Calculated properties

BaPdRuSi2 (I-4m2) was studied in PET-OMAD-S (machine-learned potential), where its bulk modulus B0 equals 68 GPa.